Formula  Case  Method  Remark  Result
amorphous InGaZnO$_4$ with a low mass density of 5.24 g cm⁻³  Zn atom (neighbours O at 1.97, 1.98 and 1.99 Å; nearest metal Ga at 2.89 Å; 1.79 Å from the defect) at an O vacancy holding one H (charge 0; as H on metal; the missing O was bonded to 1 Ga and 2 Zn; nearest metals Ga at 1.7 Å, Zn at 1.8 Å, Zn at 1.8 Å, In at 3.1 Å and Zn at 3.5 Å)  LAK on r2SCAN geometries  not checked against measurements; a learned potential made the glass; it may ionize in a larger cell; the isotropic part lacks core polarization; this form is never the stable one in HSE06  a$_{iso}$(⁶⁷Zn) 280 MHz; ⁶⁷Zn hyperfine principal value (smallest in magnitude) 271 MHz; ⁶⁷Zn hyperfine coupling A$_{yy}$ (intermediate-magnitude principal value) 272 MHz; principal value of A(⁶⁷Zn) with the largest magnitude 298 MHz
amorphous Ga-Zn oxide (Ga:Zn = 1:1)  Zn atom (neighbours O at 1.92, 1.95, 2.01 and 2.07 Å; nearest metal Zn at 2.73 Å; 4.29 Å from the defect) at interstitial H (charge 0; as H on metal; nearest metals Zn at 1.7 Å, Zn at 1.8 Å, Ga at 3.2 Å, Ga at 3.3 Å and Ga at 3.3 Å)  LAK on r2SCAN geometries  a learned potential made the glass; the structure isn't a minimum in HSE06; the isotropic part lacks core polarization; this form is never the stable one in HSE06  a$_{iso}$(⁶⁷Zn) -7.6 MHz; ⁶⁷Zn hyperfine principal value (smallest in magnitude) -6.8 MHz; ⁶⁷Zn hyperfine coupling A$_{yy}$ (intermediate-magnitude principal value) -7.3 MHz; principal value of A(⁶⁷Zn) with the largest magnitude -8.8 MHz
amorphous Ga-Zn mixed oxide with a molar Ga-to-Zn ratio of 1:2  Zn atom (neighbours O at 1.85, 1.94, 1.96 and 2.06 Å; nearest metal Zn at 2.75 Å; 4.87 Å from the defect) at an O vacancy holding one H (charge 0; as H on metal; the missing O was bonded to 2 Ga and 1 Zn; nearest metals Zn at 1.6 Å, Ga at 1.8 Å, Zn at 3.0 Å, Ga at 3.0 Å and Zn at 3.4 Å)  r²SCAN  not checked against measurements; a learned potential made the glass; the isotropic part lacks core polarization; this form is never the stable one in HSE06  a$_{iso}$(⁶⁷Zn) -6.3 MHz; ⁶⁷Zn hyperfine principal value (smallest in magnitude) -5.7 MHz; ⁶⁷Zn hyperfine coupling A$_{yy}$ (intermediate-magnitude principal value) -6.2 MHz; principal value of A(⁶⁷Zn) with the largest magnitude -6.9 MHz
amorphous In-Ga-Zn oxide (In:Ga:Zn = 1:3:6)  Zn atom (neighbours O at 1.98, 2.00, 2.03 and 2.10 Å; nearest metal Ga at 3.19 Å; 2.49 Å from the defect) at interstitial H (charge 0; as H on metal; nearest metals Zn at 1.7 Å, In at 2.3 Å, Zn at 2.5 Å, Ga at 2.6 Å and Ga at 3.2 Å)  LAK on r2SCAN geometries  a learned potential made the glass; the structure isn't a minimum in HSE06; the isotropic part lacks core polarization; this form is never the stable one in HSE06  a$_{iso}$(⁶⁷Zn) -7.6 MHz; ⁶⁷Zn hyperfine principal value (smallest in magnitude) -7.1 MHz; ⁶⁷Zn hyperfine coupling A$_{yy}$ (intermediate-magnitude principal value) -7.8 MHz; principal value of A(⁶⁷Zn) with the largest magnitude -7.9 MHz
amorphous Ga-Zn mixed oxide with a molar Ga-to-Zn ratio of 1:5  metal with the most spin at an O vacancy (charge +1)  r²SCAN  not checked against measurements; a learned potential made the glass; the isotropic part lacks core polarization; such forms are almost never the stable ones; some sites may ionize in a larger cell  isotropic ⁶⁷Zn hyperfine coupling (mean over 14 sites where that is Zn) 284 MHz; isotropic ⁶⁷Zn hyperfine coupling (lowest of 14 sites where that is Zn) 137 MHz; isotropic ⁶⁷Zn hyperfine coupling (highest of 14 sites where that is Zn) 541 MHz; scatter (1σ) of the isotropic ⁶⁷Zn hyperfine coupling (over 14 sites where that is Zn) 113 MHz